{"compound": "tetragonal NbTiZrSb", "space_group": "I4/mmm", "method": "HSE06", "volume [Å³/atom]": 19.4}
{"compound": "Cs3Au2I", "space_group": "C2/c", "method": "SevenNet-l3i5 (machine-learned potential)", "volume [Å³/atom]": 53.3}
{"compound": "tetragonal NaKCs6S4", "space_group": "I-42m", "method": "WC", "volume [Å³/atom]": 39.3}
{"compound": "triclinic Ga2InSc6Al3N12", "space_group": "P-1", "method": "rev-vdW-DF2", "remark": "doubtful: the cell isn't fully relaxed", "volume [Å³/atom]": 10.5}